Calculated properties

At the DFT (LDA) level, Zr3Mg [#59] (remark: without LO-TO splitting) shows a highest Γ-point phonon frequency of 273 cm-1. At the MACE-MPA-0 (machine-learned potential) level, MoSn2O6 [P42/mnm] (remark: without LO-TO splitting) shows a highest Γ-point phonon frequency of 690 cm-1.